DFT results

r2SCAN gives F6PtZn (R-3) a Fröhlich coupling α of the electrons of 4.40, a binding of the electrons' large polaron of 225.2 meV, a Fröhlich coupling α of the holes of 4.99, a binding of the holes' large polaron of 258.0 meV, a mean energy of the longitudinal polar phonons of 48 meV and an electronic permittivity behind the polarons of 3.02.
r2SCAN+D4 gives AgAuI2Cl2 (C2/c) a theoretical band gap of 0.86 eV.
r2SCAN gives Br2PSc2 (P-3m1) a plasma energy in r2SCAN of 3.18 eV, a resistivity at 300 K of a square wire 8 nm wide in r2SCAN of 32.6 μΩ cm, a phonon-limited resistivity at 77 K by Ziman's formula in r2SCAN of 3.17 μΩ cm, a rise of the phonon-limited resistivity with temperature at 300 K in r2SCAN of 0.39 % per K, a Drude lifetime of the electrons at 300 K in r2SCAN of 17.4 fs and a ratio of the highest to the lowest resistivity by direction of 86.88.
G0W0@r2SCAN predicts that AgZr2S3Cl3 (P31m) has a least direct gap by G0W0 from r2SCAN of 3.44 eV and an excess of the least direct gap over the band gap by G0W0 from r2SCAN of 0.08 eV.
r2SCAN predicts that CdGeN2 (I-42d) has a magnetic moment of 0.00 μB per atom.
r2SCAN+rVV10 predicts that Al2NaSi2 (P-3m1) has a density of 2.09 g/cm³, an energy above competing phases of 113 meV/atom, a cohesive energy of 3.62 eV/atom and a states at Fermi level of 0.36 per eV per atom.
HSE06 gives CuNbCl6 (P3) a theoretical least direct gap of 1.92 eV.
r2SCAN+rVV10 with independent particles and G0W0's gap predicts that INbTe (R3m) has an electronic permittivity by independent particles of 13.15, a spread of the onset of absorption between polarisations of 0.08 eV and a limiting solar efficiency of a film 500 nm thick of 17.1 %.
phonons alone in PBEsol, at 300 K gives ThRuSb (P-62m) a mean free path of electrons at 300 K of 3.5 nm.
r2SCAN+rVV10 predicts that Al3BNa4S8 (C2) has a bulk modulus of 47 GPa.
r2SCAN gives Al3Li4Zn (P-4m2) a density of 2.37 g/cm³, an energy above competing phases of -15 meV/atom, a cohesive energy of 2.55 eV/atom and a states at Fermi level of 0.17 per eV per atom.
r2SCAN+rVV10 gives basic mercury(II) sulfate (Hg3O2(SO4)) (R3m) a magnetic moment of 0.00 μB per atom.
r2SCAN predicts that 1T-titanium(IV) selenide (P-3m1) has a magnetic moment of 0.00 μB per atom.
GW (G0W0@r2SCAN) predicts that FH3O7Sc4 (Pm) has a theoretical band gap of 7.62 eV.
vdW-DF3-opt2 predicts that Hg(NH2)Cl (Pmma) has a theoretical band gap of 2.48 eV.
r2SCAN predicts that Ac2CsCuS3Se (Cmcm) has a theoretical band gap of 1.39 eV.
HSE06 gives antifluorite dipotassium sulfide a theoretical band gap of 3.36 eV.
r2SCAN+rVV10 predicts that ZnAl2SiP4 (I-42m) has a magnetic moment of 0.00 μB per atom.
PBEsol predicts that Ni2CuBe2Si (P-3m1) has a resistivity at 300 K of a square wire 8 nm wide of 15.7 μΩ cm.
DD-r2SCANH with spin-orbit coupling predicts that Ba2GeO6Sn (Fm-3m) has a theoretical band gap of 2.59 eV.
HSE06 predicts that germanium(II) bromide (GeBr2) (R-3m) has a theoretical least direct gap of 3.00 eV.
r2SCAN predicts that InS2Ta (P6_3/mmc) has a width of the hyperbolic range of photon energy of 0.34 eV, a chroma C* of 10, a lightness L* of 65, a redness a* of 7, a yellowness b* of 8 and a least plasma energy over polarisations of 2.88 eV.
r2SCAN+rVV10 predicts that AsISe (P2_12_12_1) has a hole mass in the heaviest direction of 2.109 mₑ, a holes' distance to the next band at their edge of 0.06 eV and a limited density-of-states mass of the electrons of 1.35 mₑ.
r2SCAN gives F4Li2Mg (Pbam) (remark: without LO-TO splitting) a highest zone-center phonon of 602 cm⁻¹.